Calculated properties

Task: estimate the r²SCAN+rVV10 result for the reaction Si-H + NH3 → Si-NH2 + H2 of one molecule with one Si-H bond in Si52N56H16 model of Si-rich a-SiN:H with 13% hydrogen content (at one 1.48 Å bond picked as typical, with the attacked Si bonded to H at 1.48, N at 1.75, N at 1.77 and Si at 2.41 Å, and the leaving H to 1 Si) (remark: the glass is a bond-switching model; other bonds change too).
Answer: zero-point energy correction to the pre-reaction complex energy (relative to the free gas and the empty glass) 0.17 eV and change in zero-point energy on reaction, from the free gas and the empty glass to the reacted glass and the free by-product -0.12 eV

Task: estimate the hybrid DFT (HSE06) result for Ba_In in InAlP2 (P-4m2, no. 115) (remark: not checked against measurements).
Answer: upper limit of the stable charge-state range 1 e and minimum stable charge q_min -1 e

Task: estimate the PBEsol on r²SCAN geometries result for Hf_Ir in IrSi (Pnma, no. 62) (element-rich limits at μi = μi(pure element) or where a vacancy formation energy reaches zero, other compounds neglected) (remark: not checked against measurements).
Answer: Hf impurity formation energy in the Ir-rich limit, referenced to bulk Hf 0.35 eV and Hf impurity formation energy in the Si-rich limit, referenced to bulk Hf -1.10 eV

Q: What does PBEsol ΔSCF on r²SCAN+rVV10 geometries give for an N atom (bonded to 2 C and Hf, and to Ta of the surface; N-C 1.47 to 1.49 Å, N-Hf 2.28 Å, N-surface Ta 2.32 Å; one of 2 alike) of intact adsorbed Hf(NEtMe)4 on adsorbate-free cubic-phase TaN(100) with structural distortion (coverage 0.65 × 10¹⁴ cm⁻²) (remark: its lab check passed, but had no case like this; the thin slab distorts; the surface is metastable, as it has a lower form; the slab is probably too thin, so it may be 0.4 eV off; the hole is probably overscreened in this small cell)?
A: The N 1s BE (vs. EF, one-point calibration to experiment) is 399.23 eV and the N 1s chemical shift referenced to the substrate's own N 1s line is 0.60 eV.

Task: estimate the DD-PBE0 on HSE06 geometries result for the La_Hf–La_Zr center in HfZrO4 (Pc, no. 7) (polar orthorhombic phase, Hf and Zr in alternate (001) planes, charge -1, spin 1/2, about C1 symmetry, nucleus: Hf with 7 O at 1.99 to 2.23 Å, 2.21 Å from the atom with the most spin) (remark: this charge is never the stable one; the defect's images may have set the spin's place).
Answer: atomic spin population (Voronoi partitioning) -0.017 electrons

Task: estimate the LAK on r²SCAN geometries result for an O atom (bonded to 1 Ga and 2 Zn; 3.76 Å from the defect) at an O vacancy holding one H (charge +1; as H on metal; the missing O was bonded to 1 Ga and 2 Zn; nearest metals Ga at 1.7 Å, Zn at 1.9 Å, Zn at 3.3 Å, Zn at 3.3 Å and Ga at 3.3 Å) in amorphous Ga-Zn oxide (Ga:Zn = 1:2) (remark: such values missed their lab check; a learned potential made the glass).
Answer: NQCC C_Q for ¹⁷O 4.53 MHz

Task: estimate the harmonic transition-state theory on r²SCAN+rVV10//rev-vdW-DF2 result for the reaction Al(C2H5)3* → Al(C2H5)2* + C2H5* on Al/Ni-terminated NiAl(110) precovered with 3.0 (EtCp) per nm² (cell cross-section 1.64 nm^2) (remark: the same calculation in rev-vdW-DF2 missed its lab check on clean surfaces' barriers; may be too fast, as any rise to the separated fragments isn't counted).
Answer: log10 of the reactive uptake coefficient at 300 °C, excluding site blocking by the layer -13.4

Q: What does DFT (r2SCAN) give for an In atom (bonded to 6 O; 3.56 Å from the defect) at an O vacancy (charge +2; the missing O was bonded to 2 In and 2 Zn; nearest metals Zn at 2.1 Å, In at 2.3 Å, Zn at 2.5 Å, In at 3.0 Å and In at 3.6 Å) in a-InZnO (In:Zn = 1:1) (remark: not checked against measurements; a learned potential made the glass; includes a lasting rearrangement of the glass; without the cell's charged background, about 0.2 eV higher per unit of positive charge; with the core hole its sign may differ)?
A: The initial-state indium 1s core-electron binding energy minus its mean value in the film without defects is 0.16 eV and the ΔEB(In 1s, initial state) with respect to the same site in the defect-free cell is 0.27 eV.

Q: What does TASK give for the H-decorated V_N near the interface between Al2O3 and GaN(0001) (interface 1 (Al2O3 on Ga-polar GaN(0001)), 4.1 Å into the GaN) (remark: one site in one model; a metastable level in HSE06; the same calculation in HSE06 missed its lab check)?
A: The E(+1/0) − EV, with EV of GaN is 1.45 eV.

Q: What does r²SCAN+rVV10 give for the reaction O-Mn(EtCp)* + N2H4 → O-Mn(NHNH2)* + EtCpH (co-reactant's ligand exchange; following O-H* + Mn(EtCp)2 → O-Mn(EtCp)* + EtCpH; the grafted Mn is bonded to one O and one OH of the surface) on hydroxylated α-cristobalite SiO2(101) with 4.9 single silanols per nm² (periodic surface cell, 1.63 nm²)?
A: The new Mn-N bond length in the product is 1.92 Å.

Q: What does r²SCAN + T-matrix and Boltzmann transport give for Ta on Al's site in wurtzite AlN (P63mc) (charge +1, 1 unpaired electron, no free-carrier scattering, 1e20 defects/cm³) (remark: this method missed its lab check on dopants that give free carriers; the defect's scattering is probably a little low; leaves out scattering by the defect's spin or reorientation; the force constants are rough)?
A: The phonon thermal conductivity normal to the c-axis at 300 K is 99.6 W/m·K and the c-axis lattice thermal conductivity κL at 300 K is 107 W/m·K.

Q: What does RPBE on rescaled rev-vdW-DF2 geometries give for inward diffusion of O at the Si-terminated NbSi2(10-12) surface (the most weakly bound atom of an adsorbed layer of 9.8 O atoms/nm² (10 per cell), with the others left on the surface, from its most stable site on the surface to that up to 2.15 Å deep) (remark: not checked against measurements; the layer reconstructs the surface, and other reconstructions may be lower; metastable, as a structure with one of the layer's atoms under the surface lies lower; the saddle leads to a state with another adatom moved)?
A: The ZPE-uncorrected overall barrier is 2.18 eV.

Q: What does rev-vdW-DF2 give for the reaction Rh(Me-amd)(CO)2* → Rh(Me-amd)(CO)* + CO* on Rh(111) precovered with 10.2 H per nm² (1.57 nm² cell, Me-amd: N,N'-dimethylacetamidinate)?
A: The breaking Rh-O bond distance at the TS is 2.29 Å, the magnitude of the imaginary frequency at the transition state in the rigid-slab approximation is 111 cm^-1, the Q_ads^TS (Bader, net) is -0.23 e and the zero-point energy correction to the forward activation energy is -0.02 eV.

Task: estimate the LAK with a full core hole on r²SCAN geometries result for an O atom (neighbours Ga at 1.87 Å (which has 4 O), In at 2.18 Å (5 O), In at 2.26 Å (3 O), In at 2.34 Å (6 O); 2.45 Å from the defect) at an O vacancy (charge 0; the missing O was bonded to 2 In and 1 Ga; nearest metals In at 1.4 Å, Ga at 1.8 Å, In at 2.9 Å, In at 3.3 Å and Zn at 3.5 Å) in amorphous In-Ga-Zn oxide (In:Ga:Zn = 3:1:1) (1 eV broadening, energy scale calibrated to ZnO's measured peak) (remark: not checked against measurements; a learned potential made the glass; includes a lasting rearrangement of the glass).
Answer: O K-edge XAS peak cross-section (1st of 5 peaks) 1.03 Mb, O K-edge absorption cross section at the 2nd of 5 peaks 0.61 Mb, oxygen K-edge X-ray absorption cross section at peak 3 of 5 0.75 Mb, O K-edge absorption cross section at the 4th of 5 peaks 0.46 Mb and O K-edge absorption cross section at the 5th of 5 peaks 0.42 Mb

Task: estimate the DD-PBE0 on HSE06 geometries result for the N_O–V_Mg center in MgO (charge +1, spin 1, about Cs symmetry, nucleus: O with 6 Mg at 2.09 to 2.18 Å, 2.81 Å from the atom with the most spin, mean of 2 alike).
Answer: ¹⁷O A_iso -1.06 MHz, electron–nuclear dipolar coupling constant T for ¹⁷O (A∥ = A_iso + 2T) -1.67 MHz, quadrupolar coupling constant χ of oxygen-17 0.56 MHz and atomic spin population (Voronoi partitioning) 0.016 electrons

Q: What does hybrid DFT (HSE06) give for Nb on Zr's site in monoclinic ZrO2 (P21/c) (charge -1, spin 1, about C1 symmetry, nucleus: O with 3 Zr at 2.14 to 2.22 Å and 1 Nb at 2.27 Å, 2.27 Å from the atom with the most spin)?
A: The smallest-magnitude principal value of the ¹⁷O hyperfine tensor is 0.22 MHz, the ¹⁷O HFC principal value Aii (second largest in magnitude) is 1.12 MHz, the ¹⁷O HFC principal value Aii (greatest in magnitude) is 3.73 MHz and the core spin-polarisation contribution to A_iso(¹⁷O) is 0.54 MHz.

Q: What does DFT (r2SCAN) give for Al on Ga's site next to Ge on Ga's site in wurtzite GaN (P63mc) (charge +1)?
A: The Bader charge of one N atom 3.3 Å from the defect center is -1.61 e, the q_Bader(Ga) averaged over 2 atoms 3.5 Å from the defect center is 1.62 e, the Bader charge of one Ga atom 4.0 Å from the defect center is 1.62 e and the q_Bader(Ga) averaged over 2 atoms 4.6 Å from the defect center is 1.62 e.

Task: estimate the r²SCAN+rVV10 result for the reaction HBr(g) → Br(surface) + 1/2 H2(g) on Br-covered Al(100) at a coverage of 9.4 Br atoms/nm², starting from the clean surface (1.27 nm^2 surface supercell) (remark: this method missed its lab check; a rebuilt layer, which a real surface needn't reach).
Answer: average reaction energy from zero to this coverage -1.46 eV

Task: estimate the DFT (r2SCAN) result for the 13 non-hydroxyl O atoms (those within 4 Å of the defect) at interstitial H (charge +1; as a hydroxyl; nearest metals In at 2.5 Å, Ga at 2.7 Å, In at 2.7 Å, In at 2.8 Å and Ga at 2.9 Å) in a-InGaO (In:Ga = 1:1) (remark: not checked against measurements; a learned potential made the glass; without the cell's charged background, about 0.2 eV higher per unit of positive charge).
Answer: mean initial-state chemical shift in O 1s binding energy with respect to the same sites in the defect-free host 0.05 eV

Q: What does detailed balance with unit sticking on rev-vdW-DF2 give for MoBr4/Mo5Si3(110) (Si-terminated) (remark: this method missed its lab check on binding energies; some starts fell apart, so it may be short-lived)?
A: The log10(k_des/s⁻¹) at 200 °C is -14.7, the log10(k_des/s⁻¹) at 300 °C is -9.0 and the log10(k_des/s⁻¹) at 400 °C is -5.1.

Q: What does LAK on r²SCAN geometries give for a Zn atom (bonded to 4 O; 1.82 Å from the defect) at an O vacancy (charge +2; the missing O was bonded to 1 Ga and 2 Zn; nearest metals Zn at 1.8 Å, Ga at 2.4 Å, Zn at 2.5 Å, Zn at 2.7 Å and Ga at 2.8 Å) in amorphous indium gallium zinc oxide with an atomic ratio of In:Ga:Zn = 1:3:6 (remark: such values missed their lab check; a learned potential made the glass; includes a lasting rearrangement of the glass)?
A: The ⁶⁷Zn quadrupolar coupling constant C_Q is -9.1 MHz.

Q: What does G₀W₀@r²SCAN + r²SCAN+rVV10 relaxation energies give for As_Ga in GaAlSb2 (P-4m2, no. 115) (alloy with ordered site occupancies) (remark: spin-orbit coupling matters here, and is left out; not converged with the cell's size; not checked against measurements)?
A: The (+1/0) level relative to the valence band maximum is 0.56 eV.

Task: estimate the DFT (r2SCAN) result for an O atom (bonded to 2 In and 2 Zn; 2.46 Å from the defect) at an O vacancy (charge +2; the missing O was bonded to 3 In and 1 Zn; nearest metals In at 2.1 Å, In at 2.4 Å, In at 2.7 Å, Zn at 2.8 Å and Zn at 3.4 Å) in amorphous In-Ga-Zn oxide (In:Ga:Zn = 2:1:3) (remark: not checked against measurements; a learned potential made the glass; includes a lasting rearrangement of the glass; without the cell's charged background, about 0.2 eV higher per unit of positive charge; with the core hole its sign may differ).
Answer: initial-state oxygen 1s core-electron binding energy minus its mean value in the film without defects -0.17 eV and ΔEB(O 1s, initial state) with respect to the same site in the defect-free cell 0.00 eV

Q: What does DFT (r2SCAN) give for an O vacancy close to the o-Hf0.5Zr0.5O2(100)/a-SiO2 heterointerface (located 3.0 Å inside the orthorhombic Hf0.5Zr0.5O2 layer from interface 1) (remark: one site in one model; the same calculation in HSE06 missed its lab check)?
A: The position of the +1/0 level above the valence-band top of orthorhombic Hf0.5Zr0.5O2 is 3.41 eV, the position of the 0/-1 level above the valence-band top of orthorhombic Hf0.5Zr0.5O2 is 4.24 eV and the position of the -1/-2 level above the valence-band top of orthorhombic Hf0.5Zr0.5O2 is 4.32 eV.